Simulation summary

r2SCAN+U gives Sr2MnGe2O7 [#113] an electron mass (in the ab plane) of 0.43 m_e and an electron mass (along c) of 0.44 m_e.
r²SCAN gives Li2EuHfF8 [I-4] a quadrupole coupling size (Hf) of 72.2 MHz and a highest NQR line (Hf) of 15.5 MHz.
r²SCAN gives La5Zn4 [#12] a net moment of 0.00 μB per atom.
r²SCAN gives Co3Ir [#44] a mean Bader basin volume (Co) of 10.4 Å³ and a mean Bader basin volume (Ir) of 16.0 Å³.
r²SCAN predicts that Ba7GeN6 [Pbcn] has an electrons per atom (filled shells, N 2p) of 4.6 and a band centre from the valence band top (filled shells, N 2p) of -1.08 eV.
HSE predicts that LiTc2Br8 [P1] has a theoretical band gap of 1.22 eV.
r2SCAN+rVV10 gives La3IrAs [#63] a plasma frequency of 2.40 eV, a rms Fermi velocity of 3.01 ×10⁵ m/s, a resistivity times mean free path of 28.0 ×10⁻¹⁶ Ω m², a lowest plasma frequency of 2.03 eV, a highest plasma frequency of 2.82 eV and a resistivity times mean free path along best axis of 21.5 ×10⁻¹⁶ Ω m².
r²SCAN gives ZrNiRhAu [#47] a nearest neighbours (Ni–Au) of 2.71 Å and a nearest neighbours (Zr–Rh) of 2.71 Å.
r2SCAN+rVV10 predicts that CsAgPu2S4 [Cmcm] has an energy above hull of 21 meV/atom, a cohesive energy of 4.64 eV/atom, a density of 6.78 g/cm³ and a formation energy with spin-orbit coupling of -1.656 eV/atom.
r²SCAN predicts that Hf3InC [#63] has a states at the Fermi level of 0.50 per eV per atom.
r²SCAN predicts that Sr2AuAl4Si3 [#115] has a field gradient Vzz (Sr) of 1.90 ×10²¹ V/m², a field gradient's asymmetry (Sr) of 0.46, a quadrupole coupling size (Sr) of 14.0 MHz and a highest NQR line (Sr) of 2.30 MHz.
r²SCAN predicts that Ba3Pt2O9 [#167] has a resistivity times mean free path along worst axis of 286 ×10⁻¹⁶ Ω m² and a spin polarisation of current of -100 %.
r²SCAN gives Y3Al4Si6 [P-3m1] a mean Bader basin volume (Y) of 16.0 Å³, a mean Bader basin volume (Al) of 8.0 Å³ and a mean Bader basin volume (Si) of 29.5 Å³.
r²SCAN gives Ba3LuRu2O9 [#194] a field gradient Vzz (Lu) of 2.71 ×10²¹ V/m², a field gradient's asymmetry (Lu) of 0.00, a quadrupole coupling size (Lu) of 229 MHz, a highest NQR line (Lu) of 49.0 MHz, a field gradient Vzz (Ru) of -9.30 ×10²¹ V/m² and a field gradient's asymmetry (Ru) of 0.00.
r²SCAN gives SrMnCuAs2 [#119] a nearest neighbours (Cu–As) of 2.49 Å, a nearest neighbours (Mn–As) of 2.49 Å and a nearest neighbours (Sr–As) of 3.33 Å.
r2SCAN+rVV10 predicts that BaBiAuSe3 [P21/m] has an elastic constant (C46) of -1.1 GPa.